As measured, Al3Ni2 (hexagonal, P-3m1) has a formation enthalpy of -282.4 kJ/mol, or -0.5854 eV/atom (298 K). According to GGA-PBEsol, Al3Ni2 (Immm, #71) has a formation energy of -0.37 eV per atom.
According to WC, TiRuC (Pmn2_1, #31) (remark: doubtful: it includes the strain energy of another functional's geometry) has a formation energy of -0.49 eV per atom.
According to GGA-PBEsol, KZn2AlO4 (I-42m, #121) has a formation energy of -1.92 eV per atom.
At the HSE level, FeMnO3 (R-3, #148) shows a formation energy of -1.71 eV per atom.
At the GGA-PBEsol level, CsTe (Pbam) shows a formation energy of -0.88 eV per atom.
At the r²SCAN level, BaAuInGa2 (Imm2, #44) shows a formation energy of -0.58 eV per atom.
At the DFT-LDA level, Rh3Ga (P6_3/mmc, #194) shows a formation energy of -0.29 eV per atom.
At the GGA-PBEsol level, SrTi2Ir3 (P4/mmm, #123) shows a formation energy of -0.60 eV per atom.
At the TM level, MgTlAlSeTe3 (P1, #1) shows a formation energy of -0.46 eV per atom.
According to HSE, Al5P2As3 (Cm, #8) (remark: doubtful: it includes the strain energy of another functional's geometry) has a formation energy of -0.67 eV per atom.
According to r²SCAN, TaTiN2 (P-62m) has a formation energy of -1.45 eV per atom.
According to r²SCAN, In2Ga2P3As (R3m, #160) has a formation energy of -0.39 eV per atom.
At the GGA-PBEsol level, CaYSbS (R3m, #160) shows a formation energy of -1.60 eV per atom.
According to MS-PBEl, Sn3PtS7Te (R3m, #160) has a formation energy of -0.29 eV per atom.
At the HSE level, PtCu2 (Fm-3m) shows a formation energy of 0.28 eV per atom.
According to MACE-MPA-0 (machine-learned potential), CdHg5S2Te4 (P3m1, #156) has a formation energy of -0.19 eV per atom.
At the SevenNet-0 (machine-learned potential) level, K2AlGaTe4 (I-42m, #121) shows a formation energy of -0.77 eV per atom.
According to HSE, InGaAsSb (R3m, #160) has a formation energy of -0.27 eV per atom.
According to r²SCAN+SOC, Ir5RhSi4 (C2/m, #12) (remark: doubtful: it includes the strain energy of another functional's geometry) has a formation energy of -0.68 eV per atom.
At the r²SCAN level, CdHg3Se3Te (R3m, #160) shows a formation energy of -0.35 eV per atom.
At the GGA-PBEsol level, P2SSe2 (Immm, #71) shows a formation energy of 0.02 eV per atom.
According to r²SCAN+D4, Na6OTe2 (P-3m1, #164) has a formation energy of -1.18 eV per atom.
According to PET-OMat-S (machine-learned potential), ScPtCoIn (F-43m, #216) has a formation energy of -0.59 eV per atom.
At the SevenNet-l3i5 (machine-learned potential) level, KAgAsCl6 (C2, #5) shows a formation energy of -0.91 eV per atom.
According to MS2, TaCoSi (F-43m, #216) has a formation energy of -0.52 eV per atom.
According to GGA-PBEsol, WMoPt2 (P4/mmm, #123) has a formation energy of -0.26 eV per atom.
At the MS-PBEl level, SnTe3 (P4/mmm) shows a formation energy of -0.09 eV per atom.
At the r²SCAN level, Y2RhPd (Fm-3m) shows a formation energy of -0.90 eV per atom.
At the MS2 level, Cd6S5Te (P3m1, #156) (remark: doubtful: it includes the strain energy of another functional's geometry) shows a formation energy of -0.59 eV per atom.
According to HSE, MgCd3SSe3 (R3m, #160) has a formation energy of -0.93 eV per atom.
At the r²SCAN level, YBiO2F2 (P-4m2, #115) shows a formation energy of -3.03 eV per atom.
According to GGA-PBEsol, TiNbF6 (Fm-3m, #225) has a formation energy of -2.99 eV per atom.